Computed values

We ran r2SCAN+U on the CuNiCr2O8 (112) surface [C2/m, No. 12] (terminated by O over 2 O, O and Cr) and found that its moment within spheres of topmost atoms (Ni) is 1.64 μB and its moment within spheres of topmost atoms (Cu) is 0.61 μB.
When the VAuGa (100) surface [P4/nmm, No. 129] (terminated by VAuGa over VAuGa) is calculated with r²SCAN, the moment within spheres of topmost atoms (V) is 2.18 μB.
We ran r²SCAN on the Ca3Cu2O5 (110) surface [Immm, No. 71] (terminated by a half layer of O over Ca3Cu2O3) and found that its moment within spheres of topmost atoms (Cu) is 0.35 μB.
When the Co6GaAl5 (001) surface [Cmmm, No. 65] (terminated by a half layer of GaAl2 over 3 Co) is calculated with r²SCAN, the moment within spheres of topmost atoms (Co) is 1.10 μB.
We ran r²SCAN on the (100) surface of Ca4Ru2O9 [P21/c] (ending in half a plane of Ca over O and Ca) and found that its moment within spheres of topmost atoms (Ru) is 1.37 μB.
When the (100) surface of Tl4SrMn3F12 [Im-3m] (ending in half a plane of Tl4F2 over F) is calculated with r2SCAN+U, the moment within spheres of topmost atoms (Mn) is 4.16 μB.
When the NbFeAs (101) surface [Pnma, No. 62] (terminated by NbAs over Nb) is calculated with r²SCAN, the moment within spheres of topmost atoms (Fe) is 2.76 μB.
We ran r²SCAN on the (001) surface of TiCoSi [Pnma] (ending in Ti over Si) and found that its moment within spheres of topmost atoms (Co) is 1.16 μB.